Simulation summary

| crystal | symmetry | method | G_VRH [GPa] | Young's modulus (Voigt–Reuss–Hill average) [GPa] | frequency of the highest optical mode at Γ in the computed cell [cm^-1] | ν (Hill average) | longitudinal wave speed cL in a polycrystal [km/s] | transverse sound velocity vt of the polycrystalline aggregate [km/s] |
|---|---|---|---|---|---|---|---|---|
| Ir5Cu2 | Immm | PET-OMAD-S (machine-learned potential) | 144.2 | 371.8 | 221.9 | 0.289 | 5.019 | 2.733 |